Relaxed structures from a DFT study of the reaction SiCl4* → SiCl3* + Cl* on Si-terminated NbSi2(10-12) precovered with 9.1 Cl per nm²

They can include metastable forms and reference structures, such as a clean host or a free molecule. Learned potentials proposed many of the starting structures, and made any amorphous part.

A slab (Cl14Nb27Si60), relaxed in rev-vdW-DF2 with the first 45 atoms held:
101
Lattice="14.3393 0 0 -4.658 10.7008 0 0 0 27.5" pbc="T T F"
Si 10.837 1.617 6
Si 6.56 2.243 6.037
Si -0.275 5.184 6
Si 9.787 5.81 6.037
Si 2.952 8.751 6
Si -1.325 9.377 6.037
Si 13.782 0.504 6.487
Si 2.67 4.071 6.487
Si 5.897 7.638 6.487
Nb 8.364 0.541 6.881
Si 4.105 1.081 6.863
Nb 11.592 4.108 6.881
Si 7.332 4.648 6.863
Nb 0.479 7.674 6.881
Si 10.559 8.215 6.863
Nb 0.284 2.986 7.313
Nb 3.511 6.553 7.313
Nb 6.738 10.12 7.313
Nb 1.702 0.082 7.744
Nb 4.929 3.648 7.744
Nb 8.156 7.215 7.744
Si 9.119 3.031 7.763
Si -1.993 6.598 7.763
Si 1.234 10.165 7.763
Si 12.238 1.901 8.138
Si 1.126 5.468 8.138
Si 4.353 9.035 8.138
Si 6.803 2.023 8.588
Si 2.526 2.649 8.626
Si 10.03 5.59 8.588
Si 5.753 6.216 8.626
Si -1.082 9.157 8.588
Si 8.981 9.783 8.626
Si 9.748 0.911 9.076
Si -1.364 4.478 9.076
Si 1.863 8.045 9.076
Nb 4.331 0.947 9.47
Si 0.071 1.487 9.451
Nb 7.558 4.514 9.47
Si 3.298 5.054 9.451
Nb 10.785 8.081 9.47
Si 6.525 8.621 9.451
Nb 10.589 3.393 9.901
Nb -0.523 6.96 9.901
Nb 2.704 10.526 9.901
Nb 12.008 0.485 10.3
Nb 0.883 4.074 10.314
Si 8.335 7.018 10.317
Nb 4.122 7.59 10.276
Si -2.775 10.602 10.338
Si 5.092 3.453 10.367
Si 8.22 2.278 10.676
Si 11.421 5.842 10.713
Si 0.317 9.425 10.692
Si 12.851 3.115 11.22
Si 1.719 6.649 11.223
Si 9.2 9.571 11.248
Si 4.962 10.21 11.22
Si 2.634 2.452 11.289
Si 5.998 5.98 11.258
Si -2.132 8.504 11.618
Si 5.698 1.322 11.687
Si 8.925 4.953 11.747
Nb 0.269 1.361 11.982
Nb 3.545 5.005 11.991
Si -0.78 5.457 12.037
Nb 6.774 8.513 12.006
Si 10.48 1.826 12.054
Si 2.473 9.02 12.1
Nb 3.382 0.187 12.449
Nb 9.857 7.345 12.424
Nb 6.586 3.7 12.563
Nb 7.95 0.876 12.801
Nb 0.037 7.968 12.834
Si 4.455 8.016 12.826
Si 12.313 0.269 12.902
Nb 11.208 4.426 13.002
Si 4.171 2.764 13.088
Si 1.259 4.914 13.213
Si 8.977 3.117 13.322
Si 7.555 6.488 13.286
Si -3.735 9.915 13.289
Si 12.738 2.47 13.587
Si -2.232 6.937 13.599
Si 1.124 10.2 13.661
Si 0.696 2.853 14.138
Cl 3.951 6.412 14.156
Si 6.287 9.448 14.276
Cl 6.696 2.144 14.701
Cl 3.432 1.504 14.755
Cl 6.665 5.2 14.762
Cl 1.001 6.534 14.798
Cl 9.185 7.062 14.894
Cl 4.587 10.68 14.893
Cl -1.476 8.54 14.966
Cl 9.758 3.697 15.197
Cl -2.072 5.454 15.213
Cl -4.278 10.143 15.332
Cl 1.382 9.93 15.746
Cl 0.7 2.88 16.226
Cl 6.802 8.945 16.206
